| compound | space group | functional | result |
|---|---|---|---|
| Ca5Al2Si2N8 | Pbcn | r2SCAN meta-GGA | mean Bader basin volume (Ca) 12.3 Å³; mean Bader basin volume (Al) 3.9 Å³; mean Bader basin volume (Si) 3.4 Å³; mean Bader basin volume (N) 17.9 Å³ |
| tetragonal PuPd5Al2 intermetallic | I4/mmm | r2SCAN meta-GGA | mean Bader basin volume (Pu) 18.6 Å³; mean Bader basin volume (Pd) 19.7 Å³; mean Bader basin volume (Al) 5.8 Å³ |